crystal & symmetry & case & method & result \\
\hline
Ge₂BiGaSe₅ & Cm & - & GGA-PBEsol & electron band mass 0.27 m₀ \\
ordered In₀.₇₅Ga₀.₂₅Se & R3m & +3% equibiaxial strain in (0001), other strain components zero & HSE06+D3(BJ) & calculated E_gap 0.63 eV \\
Er2O2S & P-3m1 & - & r²SCAN & average volume per atom 16.0 Å3/atom \\
Ba3GaO5 & I4/mcm & - & HSE & average volume per atom 17.1 Å3/atom \\
Sn₂SiS₂Se₄ & P3m1 & under 1 GPa & PET-OMat-S+D3(BJ) (machine-learned potential) & lowest ω_opt(Γ) (< 0 if imaginary) 22.71 1/cm \\
Sn₃FeRe₂ & Cmmm & - & GGA-PBEsol & longitudinal sound speed in the polycrystalline material 4.709 km/s; transverse sound velocity v_t of the polycrystalline aggregate 2.493 km/s; Θ_D (elastic) 309.5 K \\
AlIr₄Ti₅ & P4/mmm & - & r²SCAN & heat of formation -0.78 eV/atom \\
Zn₆CuMn & P4/mmm & biaxial ε_∥ = -1%, (001) plane & mTASK & calculated E_gap 0.00 eV \\